Formula, Space group, System, Method, Result
Y2C electride, R-3m, -, r2SCAN, electronic density of states near the Fermi level (within about 0.2 eV) 0.774 states/eV per atom; Fermi-surface average of v_F 2.363 10⁵ m/s
hexagonal titanium monoselenide (TiSe), P6_3/mmc, -, PBE, electronic density of states near the Fermi level (within about 0.2 eV) 0.579 states/eV per atom; Fermi-surface average of v_F 2.681 10⁵ m/s
hexagonal indium (In), P6_3/mmc, "(10-10) surface plane, 8.6 Å thin film", r2SCAN, electronic density of states near the Fermi level (within about 0.2 eV) 0.493 states/eV per atom
orthorhombic CGe2Si2Sn, Imm2, -, PBEsol, electronic density of states near the Fermi level (within about 0.2 eV) 0.025 states/eV per atom
trigonal tantalum niobium carbide TaNbC, P3m1, -, PBE, electronic density of states near the Fermi level (within about 0.2 eV) 0.296 states/eV per atom
cubic zirconium (Zr), Fm-3m, "(001) surface plane, 8.9 Å thin film", LDA, electronic density of states near the Fermi level (within about 0.2 eV) 1.904 states/eV per atom
YCl, R-3m, -, vdW-DF-C09, electronic density of states near the Fermi level (within about 0.2 eV) 1.616 states/eV per atom; Fermi-surface average of v_F 0.928 10⁵ m/s
iron (Fe), -, "thin (111)-oriented layer, thickness ≈ 8 Å, Ni substituted for the outermost Fe", PBE, electronic density of states near the Fermi level (within about 0.2 eV) 0.955 states/eV per atom; near-E_F spin polarization -47.13 %; largest local magnetic moment (spin contribution) 2.755 μB